According to phonons at Γ and the response to a field (r²SCAN), chalcopyrite copper aluminum telluride (temperature: 900, bands: hse06, carriers: electrons, doping: 19) has an ε_s (AMSET input) of 10.1 and an effective POP energy of 35 meV.
At the phonons at Γ and the response to a field (r²SCAN) level, orthorhombic CaGa₂S₄ (calcium thiogallate) [No. 66] shows an ε_s (AMSET input) of 10.6 and an effective POP energy of 34 meV.
According to phonons at Γ and the response to a field (r²SCAN+rVV10), tetragonal AgIn₅Se₈ [No. 111] has an ε_s (AMSET input) of 11.2 and an effective POP energy of 18 meV.
At the phonons at Γ and the response to a field (r²SCAN+rVV10) level, cubic Na₃TeF [No. 221] (temperature: 900, carriers: holes, doping: 19) shows an ε_s (AMSET input) of 8.8 and an effective POP energy of 30 meV.
According to phonons at Γ and the response to a field (r²SCAN+rVV10), HgCd2Se3 [Cc] has an ε_s (AMSET input) of 13.9 and an effective POP energy of 17 meV.
According to phonons at Γ and the response to a field (r²SCAN+rVV10), Cu2SiTe3 [Cc] (temperature: 600, bands: hse06, carriers: holes, doping: 19) has an ε_s (AMSET input) of 15.6 and an effective POP energy of 28 meV.
At the phonons at Γ and the response to a field (r²SCAN+rVV10) level, hexagonal LiCl (lithium chloride) [No. 186] shows an ε_s (AMSET input) of 4.3 and an effective POP energy of 56 meV.
According to phonons at Γ and the response to a field (r²SCAN+rVV10), tetragonal Sr₈P₅I [No. 82] has an ε_s (AMSET input) of 17.2 and an effective POP energy of 29 meV.